{"formula": "gadolinium rhodium boride GdRh3B", "sg": "Pm-3m", "xc": "DFT-PBE", "E_f [eV atom⁻¹]": -0.75}
{"formula": "thallium mercury selenide Tl2Hg3Se4", "sg": "C2/c", "xc": "DFT-r2SCAN", "E_f [eV atom⁻¹]": -0.35}
{"formula": "Sr9Ca9Ni2", "sg": "R3m", "xc": "DFT-r2SCAN", "E_f [eV atom⁻¹]": 0.01}
{"formula": "LiMn2O2(PO4)", "sg": "P-1", "xc": "r2SCAN+U", "E_f [eV atom⁻¹]": -2.28}
{"formula": "sodium copper oxide NaCuO2", "sg": "C2/m", "xc": "r2SCAN+rVV10", "E_f [eV atom⁻¹]": -1.19}
{"formula": "ordered Hf0.5Ti0.5NBr", "sg": "Pmmn", "xc": "r2SCAN+D3", "E_f [eV atom⁻¹]": -1.75}
{"formula": "sodium silver selenide NaAgSe", "sg": "F-43m", "xc": "DFT-r2SCAN", "E_f [eV atom⁻¹]": -0.69}
{"formula": "Ni2GaO4", "sg": "Fd-3m", "xc": "r2SCAN+U", "E_f [eV atom⁻¹]": -1.50}
{"formula": "beryllium indium sulfide BeIn2S4", "sg": "Fd-3m", "xc": "DFT-r2SCAN", "E_f [eV atom⁻¹]": -0.81}
{"formula": "cesium lutetium zinc selenide CsLuZn3Se5", "sg": "R3m", "xc": "DFT-r2SCAN", "E_f [eV atom⁻¹]": -1.27}
{"formula": "hafnium nickel phosphide HfNiP", "sg": "Pnma", "xc": "DFT-PBE", "E_f [eV atom⁻¹]": -1.06}
{"formula": "rubidium gold bromide RbAu2Br3", "sg": "Imm2", "xc": "r2SCAN+rVV10", "E_f [eV atom⁻¹]": -0.67}
{"formula": "Mn3Cu3SbAs2", "sg": "P-62m", "xc": "DFT-r2SCAN", "E_f [eV atom⁻¹]": -0.14}
{"formula": "double perovskite Cs2NaFeCl6", "sg": "Fm-3m", "xc": "DFT-r2SCAN", "E_f [eV atom⁻¹]": -1.85}
{"formula": "lead magnesium fluoride Pb2MgF6", "sg": "I4/mmm", "xc": "DFT-r2SCAN", "E_f [eV atom⁻¹]": -3.00}
{"formula": "LiMgVF7", "sg": "C2", "xc": "PBE+U", "E_f [eV atom⁻¹]": -3.34}